Computed values

crystal & space group & case & theory & remark & calculated band gap [eV] & experiment \\
\hline
trigonal K₂SiH₆ & - & - & HSE06 & - & 2.78 & - \\
Ag₂PdBr₆ & C2 & - & HSE06 & - & 0.62 & - \\
CaCoN & P4₂/mmc & - & PBEsol & - & 0.00 & - \\
CoAlO₂(OH)₂ & Pmc2₁ & - & HSE06 & - & 3.57 & - \\
Na₂FeVO₄ & P2/m & - & r2SCAN+U & - & 0.88 & - \\
Cs₂BiSbO₄ & C2 & - & HSE06 & - & 3.30 & - \\
Rb₂AuI & Fm3̄m & - & HSE06 & - & 3.36 & - \\
Lu₂(O₂)₃ & P6₃/mmc & start: r²SCAN & GW (G0W0@r2SCAN) & - & 6.40 & - \\
TaOCl₃ & P4₂/mnm & - & HSE06 & - & 4.25 & - \\
TbMg₈ & P3̄m1 & no spin & PBE & 4f levels left out & 0.00 & - \\
Sr₂OI₂ & Ibam & - & HSE06 & - & 4.42 & - \\
NaAlSiS₄ & I4̄ & - & an optimally tuned hybrid & - & 6.24 & - \\
NaRhF₆ & R3̄ & - & HSE06 & - & 2.04 & - \\
LiCuPd₂Cl₆ & P1̄ & - & HSE06 & - & 1.77 & - \\
TlInS₂-III & - & - & HSE06 & - & 0.88 & TlInS2 (C2/c): band gap 2.2 eV (indirect) \\
CaLa2ZrO6 & P21 & - & HSE06 & - & 5.95 & - \\